Computed values

Q: What does LAK on r²SCAN geometries give for an O atom (bonded to 2 In, 1 Ga and 1 Zn; 3.52 Å from the defect) at interstitial H (charge +1; as a hydroxyl; nearest metals Ga at 2.5 Å, In at 2.8 Å, In at 2.9 Å, In at 3.0 Å and In at 3.0 Å) in low-density non-crystalline InGaZnO₄ (mass density 4.75 g/cm³) (remark: such values missed their lab check; a learned potential made the glass; includes a lasting rearrangement of the glass)?
A: The C_Q (e²qQ/h) of ¹⁷O is -1.08 MHz.